Q: What does PBE0@PBE give for the corundum-type In2O3 (0001) surface (4.9 Å thick)?
A: The electron affinity is 3.93 eV.
As measured, In2O3 (Ia-3) has an electron affinity of 4.5 eV.

Task: estimate the r²SCAN result for the orthorhombic FeTe2 (0 0 1) surface (7.7 Å thick) (remark: doubtful).
Answer: electron affinity 4.82 eV

Task: estimate the LDA result for the trigonal Ga2InAs2Sb (11-20) surface in P3m1 (8.5 Å thick).
Answer: electron affinity 4.17 eV

Q: What does PBE give for the tetragonal HfO2 (1 0 0) surface (14.1 Å thick)?
A: The electron affinity is 1.87 eV.
Experimentally, HfO2 (phase not stated) has an electron affinity of 2.7 eV.

Task: estimate the PBE0@PBE result for the beta-SiC (1 1 0) surface (6.2-Å-thick slab passivated with hydrogen).
Answer: electron affinity 2.05 eV

Q: What does r²SCAN give for a 2D slab of rhombohedral ordered In0.5Ga0.5S in R3m (3 layers thick) (remark: doubtful)?
A: The electron affinity is 5.01 eV.

Q: What does PBE give for the monoclinic ordered Ge0.5Si0.5O2 (0 0 1) surface in P2_1 (7.0 Å thick)?
A: The electron affinity is 5.04 eV.

Task: estimate the PBEsol result for a (10-10) slab of Bi2LaLi3 (around 12 angstroms thick, outermost lithium swapped out for silver).
Answer: electron affinity 4.46 eV